Calculated properties

Calculations on ZrSi2CGe2 (space group Imm2) (-1.5% biaxial strain in the (100) plane) with DFT (PBEsol) yield a wavenumber of the lowest-lying optical phonon at the Brillouin zone centre (negative if imaginary) of 31.51 1/cm.
With r2SCAN meta-GGA, we obtain for NaAg3TiS4 (space group P-43m) a wavenumber of the lowest-lying optical phonon at the Brillouin zone centre (negative if imaginary) of 34.40 1/cm, a mean electronic dielectric constant ε_∞ of 5.012, a directionally averaged long-wavelength refractive index of 2.239 and a birefringence n_∥ − n_⊥ relative to the optic axis of 0.000.
Calculations on rhombohedral Ca3Al2Te6 (space group R3) (under biaxial strain of -1% in the (0001) plane) with DFT (PBEsol) yield a wavenumber of the lowest-lying optical phonon at the Brillouin zone centre (negative if imaginary) of 36.44 1/cm.
With r2SCAN meta-GGA, we obtain for cubic La6LuScO2 (space group Fm-3m) (+1% biaxial (001) strain at constant perpendicular cell length) a wavenumber of the lowest-lying optical phonon at the Brillouin zone centre (negative if imaginary) of 43.50 1/cm.
Calculations on monoclinic GaAl5P5As (space group Cm) (under an applied pressure of 3 GPa) with r2SCAN meta-GGA yield a wavenumber of the lowest-lying optical phonon at the Brillouin zone centre (negative if imaginary) of 85.55 1/cm, a mean electronic dielectric constant ε_∞ of 7.760 and a directionally averaged long-wavelength refractive index of 2.786.
With r2SCAN meta-GGA, we obtain for trigonal RbCsZn2As2 (space group P-3m1) a wavenumber of the lowest-lying optical phonon at the Brillouin zone centre (negative if imaginary) of 43.86 1/cm.
Calculations on TlGaSSe (space group P63mc) (+2.4% biaxial strain in the (0001) plane) with rVV10 yield a wavenumber of the lowest-lying optical phonon at the Brillouin zone centre (negative if imaginary) of 16.47 1/cm.
Calculations on CdHgZn2S4 (space group P-42m) with Hartree-Fock+SOC yield a wavenumber of the lowest-lying optical phonon at the Brillouin zone centre (negative if imaginary) of 50.84 1/cm.
Calculations on monoclinic Zn2CdHgS3Se (space group Pm) (under biaxial strain of -2.4% in the (001) plane) with DFT (PBEsol) yield a wavenumber of the lowest-lying optical phonon at the Brillouin zone centre (negative if imaginary) of 20.74 1/cm.
Calculations on tetragonal Cd5OTe4 (space group I-4m2) with DFT (PBEsol) yield a wavenumber of the lowest-lying optical phonon at the Brillouin zone centre (negative if imaginary) of 20.45 1/cm.
Calculations on La2MnCoSi6 (space group Amm2) (-0.75% biaxial strain in the (001) plane) with MACE-MPA-0 (machine-learned potential) yield a wavenumber of the lowest-lying optical phonon at the Brillouin zone centre (negative if imaginary) of 94.38 1/cm.
With SevenNet-0 (machine-learned potential), we obtain for tetragonal Mo5CuAl2 (space group P-4m2) a wavenumber of the lowest-lying optical phonon at the Brillouin zone centre (negative if imaginary) of 78.67 1/cm.